- AsGa3P2 (11-20) surface (space group No. 156), 7.9 Å film: vdW-DF-cx (remark: doubtful: it includes the strain energy of another functional's geometry) γ_surf 0.87 J/m2
- CuPt-ordered InGaAs2 (space group R3m), (11-20) surface, 10.6 Å film: PET-OMat-S (machine-learned potential) γ_surf 0.45 J/m2
- SnGeO4 (space group P-421m), (100) surface, 4.7 Å film: SevenNet-l3i5+D3(BJ) (machine-learned potential) γ_surf 0.97 J/m2
- trigonal tellurium (0001) surface (space group No. 154), 21.8 Å film: DFT (LDA) γ_surf 0.54 J/m2
- AlGaN2 (110) surface (space group No. 123), 10.4 Å film: SevenNet-0+D3(BJ) (machine-learned potential) γ_surf 1.31 J/m2
- AlAs2Ga (110) surface (space group No. 123), 13.4 Å film: PBE+D3(BJ) (remark: doubtful: it includes the strain energy of another functional's geometry) γ_surf 0.71 J/m2
- As2GaIn2N (100) surface (space group No. 44), 3.8 Å film: DFT-PBEsol γ_surf 0.39 J/m2
- CHfN2Zr2 (10-10) surface (space group No. 164), 5.6 Å film: PET-OMat-S (machine-learned potential) γ_surf 2.53 J/m2
- CrLi2O3 (001) surface (space group No. 15), 4.7 Å film: DFT-PBE γ_surf 0.91 J/m2
- L10 GaMn (110) surface (space group No. 123), 11.3 Å film: DFT (LDA) γ_surf 1.89 J/m2
- LaFeSi (space group P4/nmm), (100) surface, 4.0 Å film: DFT-PBEsol (remark: doubtful) γ_surf 1.49 J/m2
- C2HfTa (110) surface (space group No. 123), 9.0 Å film: PET-OMat-S (machine-learned potential) γ_surf 1.40 J/m2
- C6NbTa2Ti3 (100) surface (space group No. 12), 4.7 Å film: DFT-PBE γ_surf 3.62 J/m2
- VMoN2 (space group P-3m1), (10-10) surface, 4.9 Å film: DFT-r2SCAN (remark: doubtful: it includes the strain energy of another functional's geometry) γ_surf 2.19 J/m2
- zinc-blende indium monoantimonide (110) surface (space group No. 216), 4.6 Å film: PET-OMat-S (machine-learned potential) γ_surf 0.30 J/m2
- GaN4ScY2 (11-20) surface (space group No. 160), 6.6 Å film: DFT-r2SCAN γ_surf 1.85 J/m2